DFT results

We ran rev-vdW-DF2 on CH adsorbed on Mo(110) precovered with 10.7 O per nm² (1.12 nm² cell) (remark: the layer has a lower arrangement that the search missed) and found that its d_min(C–Mo), adsorbate C to surface Mo is 2.10 Å and its C–H bond length in the adsorbate is 1.11 Å.